r2SCAN gives MgZrN2 in I41/amd an effective mass of electrons of 0.29 m_e. r2SCAN predicts that rhombohedral YOF has a phonon thermal conductivity κph in the direction where it is highest, from the Boltzmann equation with r2SCAN at 300 K of 8.46 W/m·K. r2SCAN+rVV10 gives the (113) surface of Sb2OSe2 in P4/nmm (remark: perhaps lowered by a distortion) a surface energy σ of 0.29 J m⁻². r2SCAN predicts that Fe4Co3Ge in R-3m has a max. atomic moment of 2.96 Bohr magnetons, a spontaneous magnetization of 2.02 T, a magnitude of the spin polarisation of the Fermi-level density of states of 64 % and an energy of the lowest non-ferromagnetic order relative to the ferromagnetic state of 110 meV per magnetic atom.